Computed values

Compound  System  Method  Remark  Al 2p3/2 relative binding energy (substrate line set to zero) [eV]
bare α-Al2O3 (0001) substrate  surface Al atom (bonded to 3 O, and to F of the adsorbate; 0.3 Å above the adsorbate-free surface's top heavy atom) beside intact adsorbed SiF4, adsorbed at a surface density of 0.73 × 10¹⁴ per cm²  PBEsol ΔSCF on r2SCAN+rVV10 geometries  its lab check passed, but had no case like this; partly dissociated, with a bond stretched by over 18%; a bond of the surface opens  0.41